First-principles data

Compound, Case, Theory, Remark, Axial hyperfine parameter b for platinum-195 (defined by A∥ = a + 2b) [MHz]
zinc-blende gallium(III) arsenide, "point defect Pt_Ga, charge +1, spin 1, about Cs symmetry, nucleus: Pt with 4 As at 2.42 to 2.44 Å, part of the defect and with the most spin", hybrid DFT (HSE06), "transition-metal guests' couplings missed their lab check; the ground state is unsure; sensitive to the k-mesh; the orbital term is left out, and may be large", -100